- amorphous In-Ga oxide (In:Ga = 1:5), In atom (bonded to 6 O; to 5 O without the defect; 2.86 Å from the defect) at interstitial H (charge +1; as a hydroxyl; nearest metals Ga at 2.4 Å, Ga at 2.6 Å, Ga at 2.7 Å, In at 2.8 Å and In at 2.9 Å): r2SCAN (remark: not checked against measurements; a learned potential made the glass; without the cell's charged background, about 0.2 eV higher per unit of positive charge; with the core hole its sign may differ) initial-state In 1s binding-energy shift (relative to its element's mean in the defect-free film) -0.03 eV, initial-state In 1s binding-energy shift (relative to the same atom without the defect) -0.22 eV